Simulation summary

## Re2SCl8 [C2/m]
r2SCAN+rVV10 results
volume: 26.8 Å³ per atom